First-principles data

crystal	space group	system	theory	remark	only stable charge state [e]
zinc-blende GeSi	F-43m	interstitial O atom (O_i)	r²SCAN with HSE06 band edges	a further charge may be stable; a lower state may be missing	0.00